Calculated properties

[rev-vdW-DF2] dissociation of adsorbed CCN into adsorbed CN and adsorbed atomic carbon on the Si-terminated (111) surface of C54 TiSi2 (remark: not checked against measurements; the surface itself rearranges): reaction energy (each species adsorbed separately) = 0.46 eV
[r2SCAN+rVV10] Si(100)-(2×1), with one H on each dimer atom, etch step (*Ge)2(*SiH)SiH + H(g) → (*Ge)2SiH2 + *SiH• (H• breaking the Si-Si dimer bond; Ge in place of two of the site's Si neighbours), 1.18 nm² cell (remark: not checked against measurements): reaction energy (from the separated reactants to the product) = -1.32 eV
[optB88-vdW//rev-vdW-DF2] CH3C(CH3)N* → CH3C(CH2)N* + H* on Al/Ni-terminated NiAl(110) (remark: not checked against measurements): reaction energy (each species adsorbed separately) = 0.39 eV
[r2SCAN+rVV10] phosphosilicate glass (PSG) with P:Si = 1:8 (Si32P4O74 model), reaction Si-O + H2 → Si-H + H-O of one molecule with one Si-O bond, local geometry of one site selected for a low transition state: Si–O 1.63 Å, Si–O–Si 132°, 4 O nearest neighbours at the attacked Si, 2 Si at the leaving O (remark: this method missed its lab check on reaction energies; the glass is a bond-switching model): reaction energy (from the free gas and the empty glass, negative if favourable) = 0.79 eV
[RPBE//rev-vdW-DF2] surface step CH2C(N)CH2O* + O* → CH2C(N)CHO* + OH* on the (111) face of copper (remark: not checked against measurements): reaction energy (each species adsorbed separately) = -0.89 eV
[HSE06-D3(BJ)//r2SCAN+rVV10] amorphous Si3N4 with 4.3 NH2 and 4.3 NH per nm², reaction C7H5O2* + H* → PhCOOH at a full inhibitor layer of benzoic acid (bound by PhCOOH + NH2* → C7H5O2* + NH3; 4.3 per nm²), 1.16 nm² cell (remark: r2SCAN+rVV10 missed its lab check on layers' densities and losses; its edge-sharing tetrahedra may be unusually reactive; one patch of a glass that a learned potential made; other bonds change too; the slab has a lower form): reaction energy (to the adsorbed products) = 2.46 eV, reaction energy (to the separated products) = 3.49 eV, desorption energy of the gaseous product = 1.03 eV
[rev-vdW-DF2] CH2CHO* → CH2CO* + H* on Mo(110) (remark: not checked against measurements): reaction energy (each species adsorbed separately) = -0.27 eV
[optB88-vdW//rev-vdW-DF2] reaction Ni(iPr-dad)2* + O* → Ni(CH3CH(CH3)NCHCHNC(CH3)CH3)(iPr-dad)* + OH* on Ni(111), iPr-dad: 1,4-diisopropyl-1,4-diazabutadiene (remark: this method puts whole depositions too far uphill): reaction energy (each species adsorbed separately) = -1.06 eV
[RPBE//rev-vdW-DF2] Ti(NH)I* → Ti(NH)* + I* on N/Ti-terminated TiN(100) (remark: this method puts whole depositions too far uphill): reaction energy (each species adsorbed separately) = 1.29 eV
[optB88-vdW//rev-vdW-DF2] HN(CH3)2 formation on Al/Ir-terminated IrAl(110) via Al(N(CH3)2) + H → Al + HN(CH3)2 (all species adsorbed) (remark: this method puts whole depositions too far uphill): reaction energy (each species adsorbed separately) = 0.78 eV
[rev-vdW-DF2] SiH2F* → SiH2* + F* on the Mo/Si-terminated (110) surface of tetragonal MoSi2 (remark: not checked against measurements): reaction energy (each species adsorbed separately) = 0.13 eV
[r2SCAN+rVV10//rev-vdW-DF2] H atom transfer from adsorbed CH2NH2 to the Si-terminated NiSi2(111) surface, leaving CH2NH* (remark: not checked against measurements): reaction energy (each species adsorbed separately) = 0.12 eV
[RPBE//rev-vdW-DF2] HCl* → Cl* + H* on Cl-precovered Rh(111) (7.0 Cl atoms/nm²), in-plane cell area 1.01 nm² (remark: not checked against measurements): reaction energy (each species adsorbed separately) = 0.24 eV
[PBE0-D3(BJ) on r2SCAN+rVV10 geometries] amorphous phase of HfSiO4, reaction Si-O + H2O → Si-OH + H-O of one molecule with one Si-O bond, for one 1.59 Å Si–O bond chosen for a low-energy transition state, attacked Si bonded to 4 O, leaving O bonded to 1 Si and 1 Hf with a bond angle of 117° (remark: the same calculation in r2SCAN+rVV10 missed its lab check on reaction energies; a learned potential made the glass; other bonds change too; the search is unsure in glasses with a metal; the attacked bond doesn't fully break): reaction energy (from the free gas and the empty glass, negative if favourable) = -0.37 eV
[r2SCAN+rVV10] clean Ru(0001), reaction Ru(chd)(CO)3 → C9H7O3Ru* + H* (by C-H scission; Ru(chd)(CO)3 = tricarbonyl(1,3-cyclohexadiene)ruthenium) at a full inhibitor layer of trimethoxy(propyl)silane (bound by Si(nPr)(OMe)3 → SiC6H15O3* + ½ H2; 1.9 per nm²), A = 1.57 nm² per cell (remark: not checked against measurements; no path to this product was searched; the inhibitors move aside, over an unknown barrier): reaction energy (from the separated reactants to the adsorbed products) = -1.60 eV
[rev-vdW-DF2//r2SCAN+rVV10] Nb(110) with 4.9×10¹⁴ Cl/cm² on its terrace, etch step *NbCl3 + *Cl → NbCl4(g) (the Nb is an adatom, and takes Cl from the terrace), surface area of 1.23 nm² per cell (remark: not checked against measurements): reaction energy (to the adsorbed products, before desorption) = 0.36 eV, reaction energy (to the adsorbed product in its lowest form found) = -0.01 eV